A (10-10)-cut slab of Eu1 Mg2 (thickness ≈ 11 Å, Ca substituted for the outermost Eu) was studied in GGA-PBEsol, where its workfunction equals 3.06 eV.